| compound | system | functional | remark | result |
|---|---|---|---|---|
| Mo(110)-(2×1)-O (θ = 1/2, 3-fold hollow sites) | C atom (in C12H10Co2O6; bonded to H, C and 2 Co) of reacted dicobalt hexacarbonyl tert-butylacetylene (rearranged), coverage 0.55 per nm² | RPBE ΔSCF on r²SCAN+rVV10 geometries | its lab check passed, but had no case like this; other products may be lower | C 1s core-level binding energy relative to E_F (calibrated against one experimental peak) 284.09 eV |
| a-Si3N4 carrying 4.3 F and 4.3 NH per square nanometre | C atom (bonded to H and 2 C; one of 5 alike) of intact adsorbed aniline, coverage 0.86 per nm² | r²SCAN ΔSCF on r²SCAN+rVV10 geometries | its lab check passed, but had no case like this; one small patch, and a learned potential made the glass; the surface is metastable, as it has a lower form | C 1s binding energy (referenced to the vacuum level of the adsorbate-free surface, calibrated to one measured line) 289.95 eV |
| fluorinated monoclinic HfO2(-111), with 18.3 F per nm² | C atom (bonded to 3 H and C; one of 2 alike) of intact adsorbed acetone, coverage 0.76 per nm² | PBEsol ΔSCF on r²SCAN+rVV10 geometries | its lab check passed, but had no case like this; the surface is metastable, as it has a lower form; a bond of the surface opens | C 1s binding energy (referenced to the vacuum level of the adsorbate-free surface, calibrated to one measured line) 291.57 eV |
| Si(100)-(2×1), with one F on each dimer atom | C atom (bonded to 3 H and N; C-N 1.44 Å; one of 6 alike) of intact adsorbed Zr(NMe2)4, coverage 0.85 per nm² | HSE06 ΔSCF on r²SCAN+rVV10 geometries | its lab check passed, but had no case like this; at best metastable, as a reacted form is lower | C 1s binding energy (referenced to the vacuum level of the adsorbate-free surface, calibrated to one measured line) 291.53 eV |
| clean Cu(111) | C atom (bonded to 3 H and N; one of 4 alike) of intact adsorbed Hf(NEtMe)4, coverage 0.67 per nm² | RPBE ΔSCF on r²SCAN+rVV10 geometries | its lab check passed, but had no case like this | C 1s core-level binding energy relative to E_F (calibrated against one experimental peak) 285.31 eV |
| hydroxylated monoclinic ZrO2(-111) surface (4.5 bridging OH/nm²) | C atom (bonded to 2 H, N and C; one of 4 alike) of intact adsorbed Hf(NEtMe)4, coverage 0.75 per nm² | HSE06 ΔSCF on r²SCAN+rVV10 geometries | its lab check passed, but had no case like this; at best metastable, as a reacted form is lower; a bond of the surface opens | C 1s binding energy (referenced to the vacuum level of the adsorbate-free surface, calibrated to one measured line) 289.69 eV |
| bare Ru(0001) | C atom (in CH3; bonded to 3 H, and to 3 Ru of the surface; one of 3 alike) of the adsorbed product of the step AlMe2* → AlMe* + Me* (earlier: AlMe3 monomer dissociates at its bond to Me), coverage 0.99 per nm² | PBEsol ΔSCF on r²SCAN+rVV10 geometries | its lab check passed, but had no case like this; one Me had left the Al atom beforehand, which the equation doesn't show; the product may have lower forms | C 1s core-level binding energy relative to E_F (calibrated against one experimental peak) 284.35 eV |
| bare (10-10) face of AlN | C atom (in C6O5W; bonded to W, and to N of the surface) of reacted W(CO)6 (split into C6O5W (on Al and N) and O (on Al)), coverage 1.08 per nm² | r²SCAN ΔSCF on r²SCAN+rVV10 geometries | its lab check passed, but had no case like this; other products may be lower; less sure, as electrons probably drifted into a level that the hole pulls down | C 1s binding energy (referenced to the vacuum level of the adsorbate-free surface, calibrated to one measured line) 290.40 eV |
| OH-terminated α-cristobalite SiO2(101) bearing 4.9 single Si–OH groups per square nanometer | C atom (bonded to 3 H and C; one of 6 alike) of intact adsorbed Al(NEt2)3, coverage 0.61 per nm² | r²SCAN ΔSCF on r²SCAN+rVV10 geometries | its lab check passed, but had no case like this; at best metastable, as a reacted form is lower | C 1s binding energy (referenced to the vacuum level of the adsorbate-free surface, calibrated to one measured line) 289.93 eV |